First-principles data

Task: estimate the RPBE-D3//r²SCAN+rVV10 result for InMe3 adsorbed on bare α-MoO3(010) (coverage 0.77 per nm², reacted: split into InC2H6 (on O) and CH3 (on O), 1 In-C bond opened) (remark: not checked against measurements; electrons probably enter the slab's conduction band, so it's sensitive to the cell and method; other products may be lower).
Answer: reactive adsorption energy E_ads vs. gas-phase adsorbate (more negative = stronger binding) -1.42 eV

Q: What does HSE06-D3//r²SCAN+rVV10 give for AlMe3 adsorbed on bare monoclinic HfO2(001) (coverage 0.95 per nm², reacted: split into AlC2H6 (on Hf and O) and CH3 (on Hf), 1 Al-C bond opened) (remark: not checked against measurements; counts from the monomer, though the vapour can be largely dimers; the surface is metastable, as it has a lower form; other products may be lower)?
A: The reactive adsorption energy E_ads vs. gas-phase adsorbate (more negative = stronger binding) is -3.93 eV.

Task: estimate the HSE06-D3//r²SCAN+rVV10 result for atomic F adsorbed on amorphous SiO2 with 4.1 Si-CH3 per nm² (coverage 0.69 per nm², reacted: on 1 Si, CH3 came loose from the slab, and in the surface 1 Si-C bond opened) (remark: not checked against measurements; one small patch, and a learned potential made the glass; other products may be lower).
Answer: reactive adsorption energy E_ads vs. gas-phase adsorbate (more negative = stronger binding) -3.01 eV

Task: estimate the rev-vdW-DF2 result for AlMe3 adsorbed on bare WC(0001), ending in W (coverage 1.14 per nm², reacted: split into AlC2H6 (on W) and CH3 (on W), 1 Al-C bond opened) (remark: the same calculation in r2SCAN+rVV10 missed its lab check; counts from the monomer, though the vapour can be largely dimers; other products may be lower).
Answer: reactive adsorption energy E_ads vs. gas-phase adsorbate (more negative = stronger binding) -2.89 eV

Q: What does rev-vdW-DF2//r²SCAN+rVV10 give for tBuNH2 adsorbed on Si(100)-(2×1), with one Cl on each dimer atom (coverage 0.85 per nm², reacted: its N on 1 Si, Cl came loose from the slab, and in the surface 1 Si-Cl bond opened) (remark: not checked against measurements; other products may be lower)?
A: The reactive adsorption energy E_ads vs. gas-phase adsorbate (more negative = stronger binding) is -0.34 eV.

Q: What does ωB97M-V//r²SCAN+rVV10 give for BCl3 adsorbed on the bare a-InGaZnO4 surface (a = amorphous) (coverage 0.86 per nm², reacted: split into BCl2 (on O and Zn) and Cl (on Ga), 1 B-Cl bond opened) (remark: not checked against measurements; one small patch, and a learned potential made the glass; other products may be lower)?
A: The reactive adsorption energy E_ads vs. gas-phase adsorbate (more negative = stronger binding) is -3.36 eV.

Q: What does vdW-DF2 give for AlEt3 adsorbed on bare Co(0001) (coverage 1.19 per nm², reacted: split into AlC4H10 (on Co) and C2H5 (on Co), 1 Al-C bond opened) (remark: the same calculation in r2SCAN+rVV10 missed its lab check; counts from the monomer, though the vapour can be largely dimers; other products may be lower)?
A: The reactive adsorption energy E_ads vs. gas-phase adsorbate (more negative = stronger binding) is -0.76 eV.

Task: estimate the vdW-DF2 result for Si2H6(ads) on clean Mo(110) (coverage 0.89 per nm², reacted: split into 2 × SiH3 (on Mo), 1 Si-Si bond opened) (remark: the same calculation in r2SCAN+rVV10 missed its lab check; other products may be lower).
Answer: reactive adsorption energy E_ads vs. gas-phase adsorbate (more negative = stronger binding) -2.66 eV

Q: What does RPBE-D3//r²SCAN+rVV10 give for ClF3 on the OH/H-terminated Si0.5Ge0.5(100) surface (OH on each dimer's Si, H on its Ge, on alternate sides of the row) (coverage 0.82 per nm², reacted: split into Cl (on Si) and 3 × F (on Si), 3 Cl-F bonds opened) (remark: not checked against measurements; one random arrangement of the alloy; other products may be lower)?
A: The reactive adsorption energy E_ads vs. gas-phase adsorbate (more negative = stronger binding) is -10.39 eV.

Q: What does HSE06-D3//r²SCAN+rVV10 give for MoOCl4 on clean anatase TiO2(101) (coverage 0.86 per nm², reacted: split into MoOCl3 (on O and Ti) and Cl (on Ti), 1 Mo-Cl bond opened) (remark: not checked against measurements; other products may be lower)?
A: The reactive adsorption energy E_ads vs. gas-phase adsorbate (more negative = stronger binding) is -1.98 eV.

Task: estimate the r²SCAN+rVV10 result for hexafluoroacetylacetone (enol) adsorbed on hydroxylated wurtzite ZnO(10-10), with 3.0 terminal OH, 3.0 bridging OH and 3.0 H2O per nm² (coverage 0.75 per nm², reacted: split into C5HO2F6 (on Zn) and H (on O), 1 O-H bond opened) (remark: not checked against measurements; other products may be lower).
Answer: reactive adsorption energy E_ads vs. gas-phase adsorbate (more negative = stronger binding) -1.39 eV

Task: estimate the HSE06-D3//r²SCAN+rVV10 result for Si2H6 on an unpassivated Ge(100) wafer surface, p(2×2) with buckled dimers (coverage 0.78 per nm², reacted: split into 2 × SiH3 (on Ge), 1 Si-Si bond opened) (remark: the same calculation in r2SCAN+rVV10 missed its lab check; other products may be lower).
Answer: reactive adsorption energy E_ads vs. gas-phase adsorbate (more negative = stronger binding) -2.14 eV

Task: estimate the vdW-DF2 result for thiophene adsorbed on bare W(110) (coverage 0.88 per nm², reacted: split into C4H4 (on W) and S (on W), 2 S-C bonds opened) (remark: the same calculation in r2SCAN+rVV10 missed its lab check; other products may be lower).
Answer: reactive adsorption energy E_ads vs. gas-phase adsorbate (more negative = stronger binding) -3.87 eV

Task: estimate the rev-vdW-DF2//r²SCAN+rVV10 result for trifluoroacetylacetone (enol) adsorbed on β-Si3N4(0001) with 6.0 NH2 and 6.0 NH per nm² (coverage 0.67 per nm², reacted: split into C5H4O2F3 (unbound) and H (on N), 1 O-H bond opened) (remark: not checked against measurements; other products may be lower).
Answer: reactive adsorption energy E_ads vs. gas-phase adsorbate (more negative = stronger binding) -0.86 eV

Task: estimate the rev-vdW-DF2//r²SCAN+rVV10 result for SiH3(NMe2) adsorbed on bare AlN(10-10) (coverage 1.08 per nm², reacted: split into SiC2H8N (on Al and N) and H (on Al), 1 Si-H bond opened) (remark: not checked against measurements; other products may be lower).
Answer: reactive adsorption energy E_ads vs. gas-phase adsorbate (more negative = stronger binding) -3.69 eV

Task: estimate the RPBE-D3//r²SCAN+rVV10 result for clean monoclinic ZrO2(-111) substrate after HBr adsorption (coverage 0.75 per nm², reacted: split into Br (on Zr) and H (on O), 1 Br-H bond opened) (remark: not checked against measurements; other products may be lower).
Answer: reactive adsorption energy E_ads vs. gas-phase adsorbate (more negative = stronger binding) -1.81 eV